Simulation summary

Compound	Space group	System	Theory	Remark	Result
CaTb₂S₄	I4̄2d	Hᵢ	r²SCAN, against HSE06's band edges	4f levels left out	donor energy level below the bottom of the conduction band 0.95 eV; energy separation between the deepest defect level and the nearest band edge 0.95 eV; acceptor CTL w.r.t. VBM 2.11 eV
V5NiRh2	P-4m2	(111) surface	DFT (r2SCAN)	-	γ_surf 2.70 J/m²